Simulation summary

Crystal & Functional & Remark & 0 K thermochemical limit for the reaction [eV] \\
\hline
electron-induced dipolar dissociation of gaseous GaCl(NH2) into GaCl⁺ and NH2⁻ & PBE0-D3(BJ)//ωB97X-D3(BJ) & not checked against measurements & 10.64 \\